DFT (r2SCAN) gives LaNi2Sb2 (P4/nmm, no. 129) an avg. Im ε_inter for λ from 800 to 2500 nm of 30.
DFT (r2SCAN) gives HfPd5Au6 (Immm) an avg. Im ε_inter for λ from 800 to 2500 nm of 38.
DFT (r2SCAN) predicts that Sr2MgIn3Al4 (P-4m2, no. 115) has an avg. Im ε_inter for λ from 800 to 2500 nm of 22.
DFT (r2SCAN) gives CuAg6Au5 (Immm, no. 71) an avg. Im ε_inter for λ from 800 to 2500 nm of 11.
DFT (r2SCAN) gives Hf2ZrAgN (P4/mmm, no. 123) an avg. Im ε_inter for λ from 800 to 2500 nm of 16.
DFT (r2SCAN) predicts that Hf2Ni3IrSi4 (P-4m2, no. 115) has an avg. Im ε_inter for λ from 800 to 2500 nm of 27.
DFT (r2SCAN) predicts that PdPtGe2 (Pmc21) has an avg. Im ε_inter for λ from 800 to 2500 nm of 31.
DFT (r2SCAN) predicts that Nb4Ru5Zn (P4/mmm, no. 123) has an avg. Im ε_inter for λ from 800 to 2500 nm of 40.
DFT (r2SCAN) gives Cr2CoB2 (P4/mbm) an avg. Im ε_inter for λ from 800 to 2500 nm of 36.
DFT (r2SCAN) gives Ba2Au2SnAs (P-6m2) an avg. Im ε_inter for λ from 800 to 2500 nm of 12.
DFT (r2SCAN) gives Ca12MgAg6 (Im-3, no. 204) an avg. Im ε_inter for λ from 800 to 2500 nm of 34.
DFT (r2SCAN) gives Tb5NiPb3 (P6_3/mcm, no. 193) an avg. Im ε_inter for λ from 800 to 2500 nm of 28.
r2SCAN+rVV10 gives Cs4RbCa3Br12 (Im-3m) an avg. Im ε_inter for λ from 800 to 2500 nm of 0.12.
DFT (r2SCAN) gives Y2RuB6 (Pbam) an avg. Im ε_inter for λ from 800 to 2500 nm of 11.
DFT (r2SCAN) gives Ti2CoP (P2_1/m, no. 11) an avg. Im ε_inter for λ from 800 to 2500 nm of 36.
DFT (r2SCAN) predicts that Zr2Ru5ZnB2 (P4/mbm) has an avg. Im ε_inter for λ from 800 to 2500 nm of 34.
DFT (r2SCAN) predicts that SnSiP3 (Pnma, no. 62) has an avg. Im ε_inter for λ from 800 to 2500 nm of 7.8.
DFT (r2SCAN) predicts that YNiZn2 (Cmcm, no. 63) has an avg. Im ε_inter for λ from 800 to 2500 nm of 35.
DFT (r2SCAN) predicts that Pd8Ge2Sb (C2/m) has an avg. Im ε_inter for λ from 800 to 2500 nm of 30.
DFT (r2SCAN) predicts that YFePt6 (P4/mmm) has an avg. Im ε_inter for λ from 800 to 2500 nm of 40.
DFT (r2SCAN) gives Zr2NbRu5Si2 (P4/mbm, no. 127) an avg. Im ε_inter for λ from 800 to 2500 nm of 16.
DFT (r2SCAN) predicts that CaRu2AsP (I4mm) has an avg. Im ε_inter for λ from 800 to 2500 nm of 14.
DFT (r2SCAN) predicts that Ca2Ru5Ga9 (I4/mmm) has an avg. Im ε_inter for λ from 800 to 2500 nm of 24.
DFT (r2SCAN) predicts that Zr6SnN (R-3) has an avg. Im ε_inter for λ from 800 to 2500 nm of 38.